Calculated properties

DFT-LDA predicts that a neutral Ga-on-Sb antisite defect (GaSb) (site 3 of 6) in ordered In0.375Ga0.625P0.25Sb0.75 in Pmm2 (32-atom supercell, elemental reference states) (remark: doubtful: it includes the strain energy of another functional's geometry) has a formation energy of 1.01 eV.
EV93 predicts that a substitutional Sb impurity at the Se site (SbSe) (next to 1 Cu and 1 Nb) in KCu2NbSe4 in Pm (1 in every 16 substituted) has a total spin magnetic moment of the cell of 0.997 μB and a highest spin moment of any atom of 0.252 μB.
r²SCAN predicts that a substitutional Zn impurity at the Al site (ZnAl) in CuAlSSe in I212121 (12.5% Zn doping) has a cell parameter a of 5.413 Å, a lattice parameter b of 5.437 Å, a c of 10.85 Å, an average distance from the dopant site to its 4 nearest neighbors of 2.378 Å and a relative change in volume per atom of 0.200 %.
GGA-PBEsol gives the (010) surface of LaNiGe2 in Pnma (film 10.5 angstroms in thickness) a vacuum work function of 3.81 eV.